Computed values

| crystal | space group | case | theory | ground-state q_Bader(Be) [e] |
|---|---|---|---|---|
| wurtzite GaN | P63mc | Be_Ga–H_i complex, charge 0, atom: Be with 3 N at 1.70 Å, part of the defect | r²SCAN | 1.69 |